DFT results

Compound, Symmetry, System, Method, Remark, Defect formation enthalpy ΔH_f [eV]
Ga5AlP4Sb2, Pmm2, "neutral Ga vacancy (site 2 of 3), 48-atom cell, from the pure elements", DFT-r2SCAN, doubtful, 2.8
Ru7IrSi8, "Fmmm, No. 69", "neutral ruthenium vacancy defect (site 3 of 3), 32-atom cell, chemical potentials of the pure elements", DFT-HSE06, doubtful: it includes the strain energy of another functional's geometry, 2.3